Simulation summary

## gaseous AlEt, name: ethylaluminium
G0W0@ωB97X-D3(BJ)//ωB97X-D3(BJ) results
binding energy of occupied level 1 counted down from the HOMO, degenerate levels counted once: 7.7 eV

## 4H-SiC(0001), with one OH on each top Si atom, ordered monolayer of the aminosilane C15H36N2Si (O-H* + R-SiMe2(NMe2) → O-SiMe2R* + HNMe2, R = 11-aminoundecyl), 3.05 molecules per nm², 1 per cell
rev-vdW-DF2 results
remark: on the hexagonally stacked one of this polytype's two terraces
number of gauche defects in the tails: 0 per cell
mean number of surface anchoring bonds: 1 per molecule
adsorbate–surface Si–O bond length: 1.68 Å

## thermal ALD of NiAl on Al/Ni-terminated NiAl(110) from Ni(iPr-amd)2, then AlH(CH3)2, doses: 10 Pa for 2 s then 100 Pa for 10 s, with 5 s purges, iPr-amd: N,N'-diisopropylacetamidinate
a mean-field microkinetic model on rev-vdW-DF2 (worse than guessing on published processes) results
remark: this model missed its lab check; the precursor already loosens a ligand as it lands; the model has no sink for the precursor's carbon, so any that stays limits growth; saturation is unsure, as dense layers rebuild the surface; the cycles deposit an excess of the co-reactant's metal, with solid C favoured; the co-reactant alone keeps depositing its own metal
net number of Al atoms deposited per unit area per cycle at 300 °C: 19 atoms/nm²
net number of Ni atoms deposited per unit area per cycle at 300 °C: 0.016 atoms/nm²
net number of Al atoms deposited per unit area per cycle at 400 °C: 1400 atoms/nm²
net number of Ni atoms deposited per unit area per cycle at 400 °C: 0.00 atoms/nm²

## amorphous In-Ga-Zn-O (In:Ga:Zn = 1:1:2), O atom (bonded to 2 In and 2 Zn at 2.06 to 2.33 Å), defect-free, quenched sample 7
r2SCAN meta-GGA results
remark: such values missed their lab check; a learned potential made the glass
¹⁷O quadrupolar coupling constant C_Q: -2.21 MHz
η (EFG): 0.71

## In-Ga-O in the amorphous phase (In:Ga at. ratio 1:2), O atom (bonded to 3 Ga; 3.41 Å from the defect) at interstitial H (charge +1; as a hydroxyl; nearest metals Ga at 2.4 Å, In at 2.6 Å, Ga at 3.1 Å, Ga at 3.2 Å and In at 3.2 Å)
r2SCAN meta-GGA results
remark: not checked against measurements; a learned potential made the glass; includes a lasting rearrangement of the glass; without the cell's charged background, about 0.2 eV higher per unit of positive charge; with the core hole its sign may differ
initial-state O 1s core-level binding energy shift relative to the O average in the defect-free film: 0.27 eV
initial-state chemical shift of the O 1s XPS binding energy from the same atom's defect-free value: -0.51 eV

## free-standing rutile (P42/mnm) TiO2(110) slab with 6 cation layers, 2×1 cell, bare, doped with 1 La for Ti and 1 F for O per 38 Å² cell, dopants in the outermost cation layer
one-shot HSE06 on r2SCAN+rVV10 orbitals and geometries results
remark: the same calculation in r2SCAN+rVV10 missed its lab check
relative energy of La at this site vs. the film center (negative if more stable here): -1.513 eV per La

## an O vacancy with added N near the interface of Al2O3 on Si(001), 0.2 Å into the amorphous Al2O3 from interface 1, the upper (001) face of Si against Al2O3
HSE06 hybrid DFT results
remark: one site in one model
net spin magnetic moment in charge state -1: 0.00 Bohr magnetons
d(N–Si), shortest bond of the N atom, q = -1: 1.690 Å
intrinsic atomic orbital (IAO) partial charge of N in charge state -1: -1.14 e

## gas-phase reaction HfI4 + B(OH)(OSiH3)2 → Hf(OB(OSiH3)2)I3 + HI, second reactant: a molecular model of boron's hydroxyl; surface modeled: silica
ωB97X-D3(BJ) results
remark: the new group bends back onto the metal, which a surface may not allow
entropy of reaction at 298 K and 1 bar: -18.8 J/(mol K)

## cubic yttrium oxide, nearest-neighbor Al_Y–Ge_Y pair, charge -1, on the Y site with 6 O at 2.25 to 2.33 Å and the Y site with 6 O at 2.28 Å, atom: O with 1 Al at 1.80 Å and 2 Y at 2.28 to 2.40 Å, 1.8 Å from the defect
HSE06 ΔSCF on r2SCAN geometries results
remark: such values missed their lab check
change in oxygen 1s binding energy from its perfect-crystal value: -0.79 eV

## Mo(CO)6 adsorbed on bare GaN(10-10), coverage 1.01 per nm², intact
r2SCAN+rVV10 results
remark: not checked against measurements
adsorption energy (negative if bound): -2.19 eV

## α-cristobalite SiO2(101) with 4.9 single silanols per nm², band of the Si-O stretch of OH bonded to Si (mixed with the motion of the slab's own bonds; the higher in wavenumber of 2 such; 2 modes per cell) at the reacting site after the step O-Ru(C5H5)* + HCOOH → O-Ru(O2CH)* + CpH (earlier: RuCp2 binds at O-H and loses Cp as CpH), 1.6 nm² cell
r2SCAN+rVV10 results
remark: not checked against measurements; the product may have lower forms
IR intensity per cell with the field normal to the surface: 85 km/mol

## bare Ru(0001), ordered monolayer of the alkyne C12H5F17 (R-C≡CH → RCC* + ½ H2, R = 1H,1H,2H,2H-perfluorodecyl), 3.17 molecules per nm², 2 per cell
optB88-vdW on rev-vdW-DF2 geometries results
remark: not checked against measurements; noisy by about 0.05 eV
bare-substrate work function: 5.32 eV

## fluorinated monoclinic HfO2(-111), with 18.3 F per nm², one impact of a neutral 25 eV Ar atom, incident at 55° from the normal, on a line that passes 1.85 Å from F 1.2 Å above the top and 0.91 Å from F 0.9 Å above the top, slab at 0 K, depths below the host's highest atom, negative above it
r2SCAN molecular dynamics results
remark: one trajectory, not a mean
distance between the projectile and the closest atom at time 165.5 fs: 3.53 Å

## sphalerite-structure GaN:(Ca,Nb) with 16.7 at.% Ca and 8.33 at.% Nb relative to all cations, stress-free, one quasi-random Ga36Ca8Nb4N48 cell
r2SCAN+rVV10 results
mean Bader charge on Ga atoms: 1.62 e
mean Bader charge on Nb atoms: 2.33 e
mean Bader charge on Ca atoms: 1.44 e
mean Bader charge on N atoms: -1.65 e

## hydroxylated β-Ga2O3(010), with 5.8 terminal OH and 5.8 bridging OH per nm², C atom (in C2F3O2; bonded to 2 O and C) of the adsorbed product of the step OH* + CF3COOH → O2CCF3* + H2O, coverage 0.73 per nm²
r2SCAN+rVV10 results
remark: the product may have lower forms
smallest bond length d(C–O): 1.24 Å
maximum bond distance r_max(C–O): 1.27 Å
r(C-C): 1.54 Å
perpendicular height above the outermost heavy atom of the adsorbate-free substrate: 0.5 Å

## monoclinic zirconia, nearest-neighbor Ga_Zr–Sc_Zr pair, charge -1, spin 1/2, about C1 symmetry, nucleus: Zr with 7 O at 2.05 to 2.27 Å, 3.68 Å from the atom with the most spin
PBEsol on HSE06 geometries results
remark: this charge is never the stable one; the isotropic part is numerically unsure by about 3 MHz; the isotropic part lacks core polarization
⁹¹Zr isotropic hyperfine coupling constant: 0.88 MHz

## interstitial oxygen close to the interface between Al2O3 and GaN(0001), 2.2 Å into the GaN from interface 1, the Ga face, (0001), of GaN against Al2O3, bonded to 4 Ga at charge +2, bonded to 3 Ga at charge -2
HSE06 hybrid DFT results
remark: one site in one model; not converged with the cell's size; this method missed its lab check
U_eff (q = -1): -1.46 eV

## second transition state in the aqueous cleavage of the Si-Si bond of Si(OH)3-Si(OH)3 (a cluster model of silicon) by F⁻, 3 further explicit waters, etchant at 1 mol/L, associative path; at this point: Si-Si breaks
ωB97M-V/SMD//B3LYP-D4 results
Si–Si(leaving group) Wiberg bond index: 0.31
q_IAO(central Si): 1.83 e
net atomic charge of the leaving Si from IAO population analysis: 0.98 e

## amorphous In-Ga-Zn oxide (In:Ga:Zn = 1:4:1), Ga atom (bonded to 5 O; 3.66 Å from the defect) at an O vacancy (charge 0; the missing O was bonded to 3 Ga and 1 Zn; nearest metals Ga at 1.4 Å, Ga at 1.8 Å, Ga at 2.4 Å, Zn at 2.5 Å and Ga at 3.7 Å)
LAK on r2SCAN geometries results
remark: such values missed their lab check; a learned potential made the glass
C_Q(⁷¹Ga): 15.9 MHz

## polar o-HfO2 co-doped on the cation sublattice with Y (3.12%) and V (3.12%), stress-free, one quasi-random Hf30YVO64 cell, single domain, axis 1 the long one and 3 along the polarization as counted from fluorite
r2SCAN meta-GGA results
remark: not checked against measurements
d33: -1.8 pm/V
d31: -7.3 pm/V
d32: -1.7 pm/V
d15: -6.9 pm/V
d24: 6.8 pm/V
effective d33,f of a film clamped by its substrate, along c: -3.95 pm/V

## cubic diamond (carbon), W_C, charge +1, spin 1/2, about D2d symmetry, nucleus: C with 4 C at 1.53 to 1.55 Å, 4.38 Å from the atom with the most spin, mean of 8 alike
r2SCAN on HSE06 geometries results
remark: in a test radical the isotropic part was over 25% off the all-electron value
¹³C Fermi contact term a: 1.39 MHz
anisotropic ¹³C HFC A_aniso (A∥ = A_iso + 2A_aniso): 0.24 MHz

## TiRu in Pm-3m, Sn diffusion via vacancies, on Ru's site, paired with a vacancy of Ru
r2SCAN meta-GGA results
remark: not checked against measurements; a structure wasn't relaxed in its final electronic state
vacancy–solute binding energy, positive for attraction: 0.17 eV

## AlAs (aluminum arsenide), nearest-neighbor Si_Al–Si_Al pair, charge 0, atom: As with 1 Si at 2.34 Å and 2 Al at 2.46 Å, 2.3 Å from the defect
r2SCAN ΔSCF results
remark: such values missed their lab check; one k-point can split like atoms by about 0.3 eV
change in arsenic 3d binding energy from its perfect-crystal value: -0.27 eV
As 3d BE shift due to initial-state effects, relative to the perfect lattice: -0.21 eV
screening contribution to the As 3d binding-energy shift with respect to the pristine crystal: -0.06 eV

## F-decorated O vacancy near the interface of amorphous ZrO2 on amorphous Al2O3, 0.1 Å into the amorphous Al2O3 from interface 1
HSE06 hybrid DFT results
remark: one site in one model; this method missed its lab check
isotropic hyperfine coupling constant A_iso of the 17O nucleus with the most spin density, charge state +2: -71.9 MHz